Within LDA, chalcopyrite GaCuSe2 ((001) in-plane biaxial strain of +1.6%) is found to have an E_strain of 2.996 meV atom⁻¹ and a mean in-plane normal stress in the tension-positive convention of 1.394 GPa.

Within GGA-PBE, Cd2STe (P-4m2, #115) (biaxially strained by +1.5% in the (110) plane, cell otherwise fixed) is found to have an E_strain of 3.100 meV atom⁻¹ and a mean in-plane normal stress in the tension-positive convention of 1.284 GPa.

Within GGA-PBE, AlYO3 (R-3c, #167) ((0001) in-plane biaxial strain of -2%) is found to have an E_strain of 12.72 meV atom⁻¹ and a mean in-plane normal stress in the tension-positive convention of -10.16 GPa.

Within r²SCAN, GaAs (uniaxial strain ∥ [111]: +1%) is found to have an E_strain of 0.979 meV atom⁻¹ and a longitudinal stress in uniaxial tension (+) or compression (−) of 1.393 GPa.

Within SevenNet-0 (machine-learned potential), BiAgGe2P4 (I-4, #82) (biaxially strained by +2% in the (001) plane, cell otherwise fixed) is found to have an E_strain of 7.856 meV atom⁻¹ and a mean in-plane normal stress in the tension-positive convention of 2.510 GPa.

Within PET-OMat-S+D3(BJ) (machine-learned potential), α-quartz SiO2 ((0001) in-plane biaxial strain of +1.6%) is found to have an E_strain of 1.846 meV atom⁻¹ and a mean in-plane normal stress in the tension-positive convention of 1.464 GPa.

Within SevenNet-l3i5+D3(BJ) (machine-learned potential), FeBiLaScO6 (R3, #146) ((0001) in-plane biaxial strain of +0.8%) is found to have an E_strain of 1.329 meV atom⁻¹ and a mean in-plane normal stress in the tension-positive convention of 2.120 GPa.

GaAlIn2N4 (P3m1, #156) (uniaxial strain ∥ [11-20]: -1.6%) was studied in GFN1-xTB (tight binding), where its E_strain equals 1.213 meV atom⁻¹ and its longitudinal stress in uniaxial tension (+) or compression (−) equals -1.636 GPa.